{"formula": "amorphous In-Ga-Zn-O (In:Ga:Zn = 2:2:1)", "case": "O atom (bonded to 1 In and 2 Ga; 2.66 Å from the defect) at interstitial H (charge +1; as a hydroxyl; nearest metals In at 2.3 Å, Ga at 2.6 Å, In at 2.6 Å, In at 2.7 Å and Ga at 2.9 Å)", "xc": "r²SCAN", "remark": "not checked against measurements; a learned potential made the glass; without the cell's charged background, about 0.2 eV higher per unit of positive charge; with the core hole its sign may differ", "initial-state O 1s binding-energy shift (relative to its element's mean in the defect-free film) [eV]": 0.01, "initial-state O 1s binding-energy shift (relative to the same atom without the defect) [eV]": -0.13}
{"formula": "sinoite (disilicon dinitride oxide)", "case": "complex of antisite O on the N sublattice and a Si vacancy defect, in the q = -1 charge state", "xc": "r²SCAN", "remark": "such values missed their lab check", "initial-state O 1s binding-energy shift from the perfect crystal (one atom 1.6 Å from the defect's centre) [eV]": -1.55, "initial-state N 1s binding-energy shift from the perfect crystal (one atom 1.8 Å from the defect's centre, the lower in value of 2 sorts there) [eV]": -1.11, "initial-state N 1s binding-energy shift from the perfect crystal (one atom 1.8 Å from the defect's centre, the higher in value of 2 sorts there) [eV]": 0.38, "initial-state O 1s binding-energy shift from the perfect crystal (one atom 2.5 Å from the defect's centre) [eV]": -0.42, "initial-state N 1s binding-energy shift from the perfect crystal (one atom 2.7 Å from the defect's centre) [eV]": -1.87, "initial-state O 1s binding-energy shift from the perfect crystal (one atom 2.8 Å from the defect's centre) [eV]": -1.14}
{"formula": "gaseous Si(OMe)3", "case": "name: trimethoxosilicon", "xc": "ωB97M-V//ωB97X-D3(BJ)", "Si 3p share of the orbital emptied by vertical ionization [%]": 30, "O 2p share of the orbital emptied by vertical ionization [%]": 29, "Si 3s share of the orbital emptied by vertical ionization [%]": 27, "share of the orbital emptied by vertical ionization that lies outside the free atoms' occupied shells [%]": 6, "root-mean-square radius of the orbital emptied by vertical ionization [Å]": 1.7}
{"formula": "reaction CH3OH* → CH3* + OH* on Ru(0001) precovered with 1.3 (EtCp) per nm²", "case": "simulation cell of 1.59 nm² in the surface plane", "xc": "rev-vdW-DF2", "remark": "this method missed its lab check on clean surfaces' barriers; only an estimate, as no saddle converged; the clean surface's cell may differ in width", "energy of the transition state less that on the clean surface, both relative to the gas [eV]": -0.23}
{"formula": "reaction 2 Ni(iPr-dad)2(g) + 1/2 Si2Cl6(g) → Ni2Si(s) + 2 iPr-dad(g) + 2 CH3CHCH2(g) + 2 CH2CCH2(g) + 4 HCN(g) + 5/2 H2(g) + 3 HCl(g)", "case": "iPr-dad: 1,4-diisopropyl-1,4-diazabutadiene", "xc": "r²SCAN+rVV10//rev-vdW-DF2", "remark": "this method missed its lab check, putting depositions too far uphill", "electronic reaction energy [eV]": 14.79, "reaction free energy with each gas at 1 bar (200 °C) [eV]": 2.95, "reaction free energy with each gas at 1 bar (300 °C) [eV]": 0.82, "reaction free energy with each gas at 1 bar (400 °C) [eV]": -1.30}
{"formula": "reaction Co(Me-amd)2* → Co(Me-amd)* + Me-amd* on Al/Co-terminated CoAl(110)", "case": "Me-amd: N,N'-dimethylacetamidinate", "xc": "harmonic transition-state theory on r²SCAN+rVV10//rev-vdW-DF2", "remark": "the same calculation in rev-vdW-DF2 missed its lab check on barriers; the energy of spin polarization is rev-vdW-DF2's; may be bound too weakly, as this method favours another spin; DFT didn't follow the whole path; the slab's lower magnetic state isn't used", "log10 of the forward rate constant in s⁻¹ (200 °C)": 7.0, "log10 of the forward rate constant in s⁻¹ (300 °C)": 8.0, "log10 of the forward rate constant in s⁻¹ (400 °C)": 8.7, "log10 of the backward rate constant in s⁻¹ (300 °C, per site at unit coverages)": 7.1, "log10 of the reaction probability per collision from the gas (300 °C)": 0.0}
{"formula": "hcp titanium", "case": "B interstitial migration, path: the lowest for long-range travel within one plane", "xc": "r²SCAN", "remark": "the same calculation in PBEsol missed its lab check", "lowest principal value of the saddle's elastic dipole less the ground state's orientation average (positive if it expands the crystal) [eV]": -13.2, "middle principal value of the saddle's elastic dipole less the ground state's orientation average (positive if it expands the crystal) [eV]": 3.0, "highest principal value of the saddle's elastic dipole less the ground state's orientation average (positive if it expands the crystal) [eV]": 5.5}
{"formula": "orthorhombic (Pca2_1) ZrO2(001) ferroelectric capacitor with Mo(110) electrodes at zero bias", "case": "4 cation planes thick, bcc Mo strained to fit the film, abrupt single-domain model, polarization counted from cubic fluorite, polarity named as it started, planes counted from the interface that the polarization points away from", "xc": "r²SCAN+rVV10", "remark": "not checked against measurements; the film didn't stay uniform, so its phase and any polarization are only the starting ones", "density of states at the Fermi level in cation plane 1 [per eV per cation]": 0.095, "density of states at the Fermi level in cation plane 2 [per eV per cation]": 0.0064, "density of states at the Fermi level in cation plane 3 [per eV per cation]": 0.0068, "density of states at the Fermi level in cation plane 4 [per eV per cation]": 0.14}
{"formula": "amorphous In-Ga-Zn-O (In:Ga:Zn = 5:1:3)", "case": "O atom (bonded to 2 In and 1 Zn at 2.05 to 2.16 Å), defect-free quenched configuration #1", "xc": "r²SCAN", "remark": "such values missed their lab check; a learned potential made the glass; the sign means little, as η is near 1", "quadrupole coupling C_Q of ¹⁷O [MHz]": 3.96, "field-gradient asymmetry η": 0.91}
{"formula": "the aqueous cleavage of the Ga-As bond of Ga(OH)2(H2O)-AsH2 (a cluster model of GaAs) by acid hydrolysis with H3O⁺", "case": "4 further explicit waters, etchant at 1 mol/L, hydrolysis", "xc": "PBE0-D3(BJ)/SMD//B3LYP-D4", "remark": "this method missed its lab check; the change with temperature is unreliable; the metal has fewer neighbors than in many solids, so may react far more easily than its film; the metal may hold too few waters; ωB97M-V's barriers on metals are below measured ones", "log10 of the Eyring rate per bond in s⁻¹ (80 °C, 1 mol/L of etchant)": 3.0, "log10 of the Eyring rate per bond in s⁻¹ (160 °C, 1 mol/L of etchant)": 4.7}
{"formula": "4H-SiC", "sg": "P63mc", "case": "Ti on Si's site next to a vacancy of C, on the hexagonal site of C and the quasi-cubic site of Si, net spin 0 μB at charge 0 and 1 μB at charge -1", "xc": "DD-r²SCAN", "remark": "the spin is unsure", "transition level above valence band (0/-1) [eV]": 2.01, "transition level below conduction band (0/-1) [eV]": 1.50}
{"formula": "β-Si3N4(0001) with 6.0 NH2 and 6.0 NH per nm²", "case": "surface N atom (bonded to 2 H and Si, and to Hf of the adsorbate; donating an H bond to N; level with the adsorbate-free surface's top heavy atom; one of 3 alike) beside the adsorbed product of the step N-H* + HfI4 → N-HfI3* + HI, coverage 0.67 per nm²", "xc": "r²SCAN ΔSCF on r²SCAN+rVV10 geometries", "remark": "its lab check passed, but had no case like this; the product may have lower forms", "core-level N 1s binding energy (from the vacuum level of the adsorbate-free surface, calibrated to one measured line) [eV]": 402.17, "core-level N 1s binding-energy shift (relative to the substrate's own line) [eV]": 1.75, "initial-state part of the N 1s shift (relative to the substrate's own line) [eV]": 1.30, "final-state (screening) part of the N 1s shift (relative to the substrate's own line) [eV]": 0.45}
{"formula": "normally bonded O atom near the interface of amorphous Al2O3 on bixbyite In2O3(001)", "case": "1.1 Å into the amorphous Al2O3 from interface 2, total charge +1, reaction: O-H → H on another O, sought towards the channel's middle", "xc": "r²SCAN", "remark": "one path at one site in one model; not checked against measurements", "forward barrier [eV]": 0.21, "reverse barrier [eV]": 0.37, "reaction energy (final less initial state) [eV]": -0.17}
{"formula": "gaseous MeCN", "case": "name: acetonitrile", "xc": "B2GP-PLYP-D3(BJ)//ωB97X-D3(BJ)", "vertical ionization energy [eV]": 12.50, "adiabatic ionization energy [eV]": 12.06}
{"formula": "clean TiN(100)", "case": "C atom (bonded to 3 H and N; one of 2 alike) of intact adsorbed HNMe2, coverage 0.86 × 10¹⁴ cm⁻²", "xc": "r²SCAN on r²SCAN+rVV10 geometries", "remark": "the hole is probably overscreened in this small cell", "Bader charge of C (with the core hole, counting its charge) [e]": -0.87, "adsorbate's gain of Bader electrons with the core hole (which overstates the charge transfer)": 0.60}
{"formula": "reaction H3PO4 + Si(OH)3(CH2SiH3) → SiH3(CH3) + Si(OH)3(OP(O)(OH)2) in water", "case": "solutes in molecular (undissociated) form, 1 M in pure water, implicit solvation only", "xc": "LC-ωPBE-D3(BJ)/SMD//B3LYP-D4", "remark": "checked against only a few measurements", "Gibbs energy of reaction at 25 °C [kJ/mol]": -83.9}